Simulation summary

| Compound | Symmetry | System | Method | Remark | E(+3/+2) - E_VBM [eV] | E_CBM - E(+3/+2) [eV] |
|---|---|---|---|---|---|---|
| InGaZnO4 | P2/m | vacancy-H pair (Va_O–H_i), cation-ordered structure, O site coordinated by 1 Ga + 3 In, average distance 2.15 Å, total magnetic moment 0 μB for q = +3 and 1 μB for q = +2, metastable configuration for q = +2 | DD-r²SCAN | one charge is never the lowest (negative U); the pair isn't bound at some charges; an unsure charge correction | 3.23 | 0.86 |